Calculated properties

Formula, System, Method, Remark, Result
interstitial hydrogen in amorphous indium titanium oxide (In:Ti = 5:1), model 1 (155 atoms/cell), r2SCAN + transition-state theory, "a learned potential made the glass; the activation energy is too high, to judge by measurements on In-Ga-Zn oxides", "E_a of defect diffusion in charge state +1, 100–400 °C 1.28 eV; log10 of the diffusion pre-exponential factor D_0 in cm²/s, charge state +1, 100 to 400 °C -0.9"
interstitial H in amorphous In2O3 (in cells of 150 atoms), model 5 (150 atoms/cell), HSE06 (relaxed in HSE06) + transition-state theory with r2SCAN prefactors, "a learned potential made the glass; the activation energy is too high, to judge by measurements on In-Ga-Zn oxides", "E_a of defect diffusion in charge state +1, 100–400 °C 1.18 eV; log10 of the diffusion pre-exponential factor D_0 in cm²/s, charge state +1, 100 to 400 °C -0.7"
H_i in a-In-Ga-Zn-O (In:Ga:Zn = 4:1:1), model 7 (174 atoms/cell), HSE06 + transition-state theory with r2SCAN prefactors, "a learned potential made the glass; the activation energy is too high, to judge by measurements; corrected for the glass's own relaxation", "E_a of defect diffusion in charge state +1, 100–400 °C 0.90 eV; log10 of the diffusion pre-exponential factor D_0 in cm²/s, charge state +1, 100 to 400 °C -1.9"
oxygen vacancy in amorphous In–Ga–Zn–O (In:Ga:Zn = 2:3:1), model 4 (174 atoms/cell), HISS + transition-state theory with r2SCAN prefactors, a learned potential made the glass; not checked against measurements; corrected for the glass's own relaxation, "E_a of defect diffusion in charge state +2, 100–400 °C 1.33 eV; log10 of the diffusion pre-exponential factor D_0 in cm²/s, charge state +2, 100 to 400 °C -1.1"
interstitial hydrogen in amorphous gallium zinc oxide (Ga:Zn = 2:1), model 7 (168 atoms/cell), DD-PBE0 + transition-state theory with r2SCAN prefactors, "a learned potential made the glass; the activation energy is too high, to judge by measurements", "E_a of defect diffusion in charge state +1, 100–400 °C 0.95 eV; log10 of the diffusion pre-exponential factor D_0 in cm²/s, charge state +1, 100 to 400 °C -2.9"
H_i in a-SnO2, model 6 (156 atoms/cell), DD-PBE0 + transition-state theory with r2SCAN prefactors, "a learned potential made the glass; the activation energy is too high, to judge by measurements on In-Ga-Zn oxides", "E_a of defect diffusion in charge state +1, 100–400 °C 1.31 eV; log10 of the diffusion pre-exponential factor D_0 in cm²/s, charge state +1, 100 to 400 °C -1.9"